DFT results

compound	theory	remark	energy barrier for interstitial carbon migration parallel to [-111] [eV]	energy barrier for interstitial carbon migration parallel to [1-45] [eV]
grain boundary diffusion of C along the Σ7 (321)[-111] symmetric tilt boundary in fcc Rh	DFT (r2SCAN)	this method missed its lab check	0.60	0.86